Simulation summary

At the DFT-r2SCAN level, a (0001) slab of CaAu₃Zn₃ intermetallic in P6₃/m (4.2 Å film) shows a γ_surf of 0.87 J/m2.

According to DFT-HSE06, a Hf₂Nb₂CN₂(010) slab in Imm2 (11.1 Å film) has a theoretical band-gap energy of 0.00 eV.

According to DFT-HSE06, a (100) slab of cesium potassium hydride CsK₄H₅ in C2/m (11.7 Å film) has a valence band maximum below the vacuum level of 4.38 eV.

According to DFT-PBEsol, a RhAsS(001) slab in P2₁3 (14.4 Å film) has a valence band maximum below the vacuum level of 5.04 eV.

According to MACE-MPA-0 (machine-learned potential), Sr₂Bi₂O₂S₃ in C2/m has an enthalpy of formation of -1.61 eV per atom.

At the DFT-HSE06 level, neutral antisite nickel on the silver sublattice in Ni₃AgAl₄ intermetallic in P4/mmm (32-atom cell) shows a near-Fermi-level density of states (DOS, window half-width ≈ 0.4 eV) of 0.282 states/eV per atom.

At the HISS level, the (101) surface of V8Ru in I4/mmm (11.2 Å film) (remark: doubtful: it includes the strain energy of another functional's geometry) shows a γ_surf of 2.96 J/m2.

At the DFT-PBEsol level, a neutral Ta-on-In antisite in Ta2NbIn2S6 in C2 (33-atom cell) shows a near-Fermi-level density of states (DOS, window half-width ≈ 0.4 eV) of 0.374 states/eV per atom.

According to DFT-r2SCAN, a neutral H interstitial in Ba3Ga2 in P4/mbm (40-atom cell) has a largest displacement of a host atom of 0.160 angstrom.

At the HSE06+D3(BJ) level, an isolated sheet of InGeS₃ in C2/m (1 layer) (remark: doubtful: it includes the strain energy of another functional's geometry) shows an enthalpy of formation of -0.50 eV per atom.

According to M06-SX, S substituting for O (10-fold site) in SrUO4 in R-3m (3.57% S) has a theoretical largest spacing between adjacent energy levels near the Fermi level of 3.599 eV and a theoretical E_LUMO − E_HOMO of 3.599 eV.

According to DFT-r2SCAN, Ag₃In intermetallic in P6₃/mmc has a lattice constant a of 5.944 angstrom and a c of 4.794 angstrom.

At the SevenNet-l3i5 (machine-learned potential) level, the lithium osmium oxide Li₃OsO₄ in C2/m (remark: not the ground state) shows a lowest zone-center optical phonon frequency (negative if imaginary) of 116.0 cm-1.

According to r2SCAN+D3(BJ)+SOC, the hafnium zirconium carbide HfZr₂C₃ in I4/mmm has an atomic volume of 12.7 Å3/atom.

At the DFT-r2SCAN level, LaScSn6 in P4/mmm shows a lattice constant a of 4.781 angstrom and a c of 9.088 angstrom.

At the DFT-PBEsol level, a cobalt dopant on a rhodium site in SrRhNiGa₂ intermetallic in I-4m2 (1 in 5) shows a substitution energy of 1.06 eV.